Calculated properties

Ti5MoN6 (C2/m), (100) surface, 4.5 Å film by DFT-r2SCAN → density of electronic states g(E) within roughly 0.2 eV on either side of the Fermi level 0.694 states/eV per atom
Al6C3N2 (No. 166), Cl_N, substitution level 1/6 by DFT-r2SCAN (remark: doubtful: it includes the strain energy of another functional's geometry) → substitutional energy 4.5 eV
CaCuP (P63/mmc), Si substituting for P, 1 in 8 by DFT-PBEsol (remark: doubtful) → density of electronic states g(E) within roughly 0.4 eV on either side of the Fermi level 0.146 states/eV per atom
Pd-Al compound Pd2Al3 (No. 12), neutral V_Al (11-fold site), biaxial ε∥ = -1.5% on (11-20), 30 atoms/cell by DFT-PBEsol → density of electronic states g(E) within roughly 0.4 eV on either side of the Fermi level 0.296 states/eV per atom
Y2O2Te(100) surface (No. 139), 9.7 Å thick by DFT-r2SCAN (remark: doubtful: it includes the strain energy of another functional's geometry) → E_surf 1.4 J/m²
AlN (aluminum nitride), at a (0001) biaxial strain of +2.4% by HSE06+D3(BJ)-ATM → calculated largest energy gap near the Fermi level 5.022 eV, calculated energy gap between occupied and unoccupied states 5.022 eV [measured: unstrained AlN (wurtzite, P63mc): band gap = 6.2 eV (300 K, direct)]
InAlAsBi (No. 25) by vdW-DF-cx → calculated energy gap between occupied and unoccupied states 0.024 eV
ilmenite-type MgGeO3(11-20) surface (No. 148), 9.8 Å thick by rigid-ion Morse (force field) → E_surf 1.9 J/m²
ordered W0.5Mo0.5Te2 (No. 51), two-dimensional (2D) nanosheet, 1 monolayer by HSE06@PBE → electron affinity χ 3.3 eV
ordered GeS0.5Se0.5, two-dimensional (2D) nanosheet by DFT (LDA) → electron affinity χ 3.6 eV
Sn2Ge2H, two-dimensional (2D) nanosheet, Br-terminated in place of the outermost H by PBE+D3(BJ) → electron work function 5.5 eV
ordered InP0.5Sb0.5(11-20) surface (No. 160), 8.8 Å thick by PW91 → E_surf 0.4 J/m²
calcite-type GaBO3, Ge_B, substitution level 1/8 by DFT-r2SCAN → length of lattice vector a 4.630 Å, unit-cell parameter c 14.30 Å, average nearest-neighbor distance at the 3-coordinate dopant site 1.771 Å, change in cell volume per atom 3.270 %
HgPb3SeTe3 (No. 38) by DFT-PBE → calculated minimum direct band gap 0.729 eV
ScSbSeTe2 (R3m), neutral Te vacancy (next to 3 Sc), under -1% of biaxial strain in the (0001) plane (on the ordered crystal's own axes), 35-atom cell by DFT-PBE (remark: doubtful) → density of electronic states g(E) within roughly 0.4 eV on either side of the Fermi level 0.274 states/eV per atom
Na2PdC2 (sodium palladium carbide) (No. 164), (11-20) facet, 8.9 Å thick by DFT (LDA) (remark: doubtful: it includes the strain energy of another functional's geometry) → E_surf 0.5 J/m²
RbCs3Br2I2 (No. 166), neutral V_Br, 32-atom host supercell by DFT-PBEsol → average outward relaxation of the first-neighbor shell around the defect 0.053 Å, largest atomic shift in the host crystal 0.062 Å
L10 NiCo(110) surface, 8.6 Å thick by PET-OMat-S (machine-learned potential) → E_surf 2.5 J/m²
ordered Hf0.5Zr0.5Se2 (No. 12), two-dimensional (2D) nanosheet, 1 monolayer by r²SCAN+rVV10 (remark: doubtful: it includes the strain energy of another functional's geometry) → formation energy from the elements -1.5 eV atom⁻¹
PtCoO2 (platinum cobalt oxide) (No. 166), N_O, 25% N-doped by DFT-PBEsol (remark: doubtful) → density of electronic states g(E) within roughly 0.4 eV on either side of the Fermi level 0.575 states/eV per atom, spin polarization ratio near the Fermi energy -29.42 %
Ge2SiN4 (R3m), C substituting for N (site 4 of 4), 12.5% C by MS2 (remark: doubtful) → total magnetic moment per cell 1 μB, highest spin magnetic moment among all atomic sites 0.289 μB
ordered Zr0.25Ti0.75N(11-20) surface (No. 166), 4.6 Å thick by DFT-r2SCAN → electron work function 3.0 eV
Ti-Cr-Fe-Ni compound Ti4CrFe2Ni (No. 160), (11-20) facet, 10.6 Å thick by DFT-PBE (remark: doubtful) → electron work function 4.4 eV
CoRuSi2Sb2(11-20) surface (No. 160), 4.2 Å thick by DFT-PBEsol → mean NN distance 2.334 Å, z_max − z_min of the slab's atomic positions 3.384 Å, shortest nearest-neighbor distance 2.133 Å
CoNi3Si8 (Pmmm) by DFT-r2SCAN → volume 13 Å³ per atom
TiN (titanium nitride), (110) facet, 4.5 Å thick by DFT-PBE → density of electronic states g(E) within roughly 0.2 eV on either side of the Fermi level 0.557 states/eV per atom
HfSnO4 (hafnium tin oxide) (No. 12), (100) facet, 15.8 Å thick by DFT-PBE → calculated minimum direct band gap 1.873 eV
ordered In0.75Ga0.25P(010) surface (No. 8), 10.2 Å thick by MACE-MPA-0 (machine-learned potential) → E_surf 0.6 J/m²
KO3Br (R3m), (11-20) surface, 12.1 Å film by SCAN (remark: doubtful: it includes the strain energy of another functional's geometry) → E_surf 0.2 J/m²
Cd5HgS6 (cadmium mercury sulfide) (No. 156), As_S (site 1 of 6), substitution level 1/18 by DFT-PBEsol → substitutional energy 2.4 eV
Hf2TaNbC4 (hafnium tantalum niobium carbide) (No. 10) by DFT-PBE → length of lattice vector a 5.575 Å, cell parameter along the b axis 3.217 Å, unit-cell parameter c 5.593 Å
ordered Zr0.25Ti0.75 (No. 194) by DFT-PBE (remark: doubtful: it includes the strain energy of another functional's geometry) → formation energy from the elements 0.0 eV atom⁻¹